Computed values

compound; space group; system; theory; density of states within about 0.2 eV of the Fermi level [states/eV per atom]
CdSnO2; I-42d; on the lattice of CdZnO2; r2SCAN+rVV10; 0.239